DFT results

We ran r²SCAN on ZnO (P63mc) with Ta on 6.25% of the Zn sites (2.6×10²¹ cm⁻³) (periodic array of neutral dopants, at the undoped r2SCAN lattice, site symmetry 1) (remark: not checked against measurements; the host is distorted throughout the cell; another form is close in energy, and other methods may prefer it) and found that its average distance from Ta to its nearest neighbors is 1.936 Å, its shortest distance from Ta to an atom in its first coordination shell is 1.885 Å, its maximum nearest-neighbour distance of Ta is 2.018 Å, its Ta displacement from the substitutional site is 0.22 Å, its mean radius R1 of the replaced atom's first coordination shell in the dopant-free host is 1.973 Å and its average linear lattice strain if the cell were allowed to relax is 1.279 %.